Calculated properties

| formula | case | functional | Seebeck coefficient at 600 K (doping 1e+18 per cm³) [μV/K] | Seebeck coefficient at 600 K (doping 1e+19 per cm³) [μV/K] | Seebeck coefficient at 600 K (doping 1e+20 per cm³) [μV/K] | Seebeck coefficient at 600 K (doping 1e+21 per cm³) [μV/K] |
|---|---|---|---|---|---|---|
| stannite-type Cu2CdSnTe4 | electron carriers | HSE06+SOC | -444 | -270 | -108 | -40 |